According to DFT (r2SCAN), V2Ni9Pt in P4/mmm has an electrons per atom (filled shells, V 3d) of 3.9, a band centre from the Fermi level (filled shells, V 3d) of -2.90 eV, an electrons per atom (filled shells, Ni 3d) of 8.8, a band centre from the Fermi level (filled shells, Ni 3d) of -2.26 eV, an electrons per atom (filled shells, Pt 5d) of 9.1 and a band centre from the Fermi level (filled shells, Pt 5d) of -3.63 eV.